Computed values

With r2SCAN+rVV10, we obtain for NaMn(SCN)3·3H2O in P-3, trigonal a net magnetization of 0.00 μB per atom.

With DFT-r2SCAN, we obtain for Mn3GaVSe8 in R3m, rhombohedral a net magnetization of 0.00 μB per atom.

With DFT-r2SCAN, we obtain for VMn4Al3 in P4/mmm, tetragonal a net magnetization of 1.37 μB per atom.

With DFT-r2SCAN, we obtain for Ra2NiCoS4 in P4mm, tetragonal a net magnetization of 0.00 μB per atom.

With DFT-r2SCAN, we obtain for ScZrZn3 in Cmcm a net magnetization of 0.00 μB per atom.

Experimentally, Co0.5Ni0.5 (alloy, fcc, Fm-3m) has a saturation moment per atom of 1.173 μB (298 K). With DFT-r2SCAN, we obtain for CoNi in P-3m1, trigonal a net magnetization of 1.26 μB per atom.

Calculations on Sc2FeCu in P4/mmm with DFT-r2SCAN yield a net magnetization of 0.32 μB per atom.

With DFT-r2SCAN, we obtain for RhPd12Au3 in P4/mmm, tetragonal a net magnetization of 0.33 μB per atom.

With r2SCAN+U, we obtain for LiZnNiF6 in P42nm, tetragonal a net magnetization of 0.11 μB per atom.

With DFT-r2SCAN, we obtain for VCrB4 in I-4m2, tetragonal a net magnetization of 0.00 μB per atom.

With DFT-r2SCAN, we obtain for FePt2Sn4 in R-3m a net magnetization of 0.00 μB per atom.

With r2SCAN+rVV10, we obtain for C12H12MnN10O2S2 in P21/c a net magnetization of 0.00 μB per atom.